Computed values

Task: estimate the harmonic transition-state theory on r²SCAN+rVV10//rev-vdW-DF2 result for the bond scission of adsorbed COOH that gives COH* and O* on molybdenum (111) (remark: the same calculation in rev-vdW-DF2 missed its lab check on barriers).
Answer: log10 kf(200 °C) in s⁻¹ 2.8, log10 kf(300 °C) in s⁻¹ 4.6, log10 kf(400 °C) in s⁻¹ 5.8 and log10 of the reverse rate constant in s⁻¹ at 300 °C, per site at unit coverages -1.6